Calculated properties

Task: estimate the DFT (PBEsol) result for a (10-10) film of Ru (about 9 Å thick, with Pt for the outermost Ru).
Answer: DOS within ~0.2 eV of EF 1.369 states/eV per atom

Task: estimate the RPBE result for NbMo (Pm-3m).
Answer: DOS within ~0.2 eV of EF 0.583 states/eV per atom and average vF 8.420 10⁵ m/s